DFT results

| Compound | Space group | Case | Functional | Theoretical bandgap [eV] |
|---|---|---|---|---|
| rhombohedral SnGe₃Se₂Te₂ | #160 | - | rev-vdW-DF2 | 0.5 |
| monoclinic CaNaAuGeS₄ | #5 | -3% equibiaxial strain in (010) | sX-LDA | 2.3 |
| half-Heusler TiPtGe | F-43m | +2.4% biaxial strain in the (110) plane, other dimensions held | B3PW91 | 1.9 |
| triclinic AlGaP₂Te₄Se₄ | #1 | under uniaxial strain of +0.5% in the [100] direction | HISS | 1.8 |